Within r2SCAN-D4/SMD//B3LYP-D4, the rupture of the Si–N linkage upon OH⁻ attack on Si(NHSiH3)2(NH2)–NHSiH3 (a molecular model of silicon nitride) in aqueous media (3 further explicit waters, etchant at 1 mol/L, associative path) (remark: this method missed its lab check; the change with temperature is unreliable; ωB97M-V's Si-N barriers are far below those from measured etch rates) is found to have a log10 of the per-bond transition state theory rate in s⁻¹ at 80 °C in 1 M etchant of 3.7. the reaction Rh(C2H4)2(acac)(g) + 3/2 N2H4(g) → Rh(s) + 2 C2H4(g) + 3 HCN(g) + 2 CO(g) + 5 H2(g) (acac: acetylacetonate) was studied in rev-vdW-DF2 (remark: this method missed its lab check, putting depositions too far uphill), where its electronic contribution to the reaction energy equals 6.91 eV, its Δ_rG at 200 °C, p_i = 1 bar for every gas equals -1.10 eV, its Δ_rG at 300 °C, p_i = 1 bar for every gas equals -2.45 eV and its Δ_rG at 400 °C, p_i = 1 bar for every gas equals -3.81 eV. monoclinic (P21/c) ZrO2 with Al on 6.25% of the cation sites and compensating vacancies on 1.56% of the O sites (clamped to the polar phase's (001) plane at +1% biaxial strain, in its own lowest orientation, one quasi-random Zr30Al2O63 cell) was studied in DFT-r2SCAN (remark: not checked against measurements), where its tr(ε^S)/3 (static, relative) equals 19.1, its clamped out-of-plane static permittivity, with the long and twofold axes both in the film plane equals 22.0, its ⟨ε_∞⟩ equals 4.72, its smallest principal value of ε_r^S (static) equals 16.1, its intermediate principal low-frequency dielectric constant at constant strain, ionic plus electronic equals 19.1 and its highest principal component of the static clamped-strain permittivity equals 22.2. Within r2SCAN+rVV10, the etch step F2(g) → F (near the surface, with no covalent bond to it) + F (on 1 B) (F2 breaking its F-F bond) on monolayer h-BN (1.35 nm² cell) (remark: a structure isn't fully relaxed) is found to have an out-of-plane dipole change per cell with the reaction products still adsorbed (relative to the surface before reaction, positive outwards) of -0.60 e Å.